{"compound": "monoclinic Sb₂AsSe₂", "space_group": "C2/m, monoclinic", "system": "two-dimensional structure, 2 monolayers", "method": "r2SCAN", "calculated E_g^dir [eV]": 0.773}